Compound & Space group & System & Functional & Remark & Result \\
\hline
Zr2TiSi3O12 & P2 & - & PBE & - & crystal density 2.836 g/cm3; mean nearest-neighbor separation 1.706 angstrom; unit-cell edge length a 5.648 angstrom; b lattice parameter 5.776 angstrom; c-axis length 9.194 angstrom; ∠(a, c) of the conventional cell 98.56 deg \\
TaNbAl6 & C2/m & (010) surface, 3.8 Å film & PBE & - & work function Φ 3.85 eV \\
Zr6CN5 & P2/m & neutral N interstitial, 24-atom cell & PBEsol & - & N(E) within ~0.4 eV of E_F 0.264 states/eV per atom \\
monoclinic GaInTe2 & P2/m & neutral O interstitial (O_i), 24 atoms/cell & r2SCAN & - & N(E) within ~0.4 eV of E_F 0.378 states/eV per atom \\
MgPb3I8 & P2/m & sheet, 2 layers & PBEsol+D3 & - & electron affinity 3.49 eV \\
Ti2AlC MAX phase & P63/mmc & (10-10) surface, 8.0 Å film & PBEsol & - & work function Φ 3.41 eV \\
trigonal NbTa2N3 & P3 & - & RPBE & doubtful: it includes the strain energy of another functional's geometry & E_f -1.01 eV/atom \\
Ga2AlInO6 & R3 & - & LDA & doubtful & m_h* (harmonic average over directions) 1.459 m_0 \\
α-ScHO2 & Pnma & (010) surface, 6.5 Å film & LDA & - & valence band maximum below the vacuum level 6.58 eV \\
orthorhombic AlGa4As5 & Imm2 & (1 0 0)-oriented surface, 8.1 Å thin film & r²SCAN+D3(BJ) & - & valence band maximum below the vacuum level 5.33 eV \\
RuNi & - & (100) film, about 8 Å thick ({111} on the underlying cubic axes) & PBEsol & - & N(E) within ~0.2 eV of E_F 1.423 states/eV per atom \\
rhombohedral AuAg & R-3m & substitutional Cu impurity at the Ag site (Cu_Ag), 1 out of 16 & optB88-vdW & - & N(E) within ~0.4 eV of E_F 0.264 states/eV per atom \\
hexagonal Cd4Te3Se & P63mc & - & PW91 & doubtful: it includes the strain energy of another functional's geometry & CdTe–CdSe mixing energy (P63mc endmembers as reference) 6.435 meV/atom \\
trigonal AlBN2 & P3m1 & (11-20)-oriented surface, 4.3 Å thin film & PW91 & - & electron affinity 3.14 eV \\
delafossite PdCoO2 & R-3m & (10-10) surface, 5.8 Å film & r2SCAN & - & N(E) within ~0.2 eV of E_F 0.516 states/eV per atom \\
alpha-MoSi2 & - & (1 1 0)-oriented surface, 11.3 Å thin film & PBE & doubtful: it includes the strain energy of another functional's geometry & surface formation energy 2.16 J m⁻² \\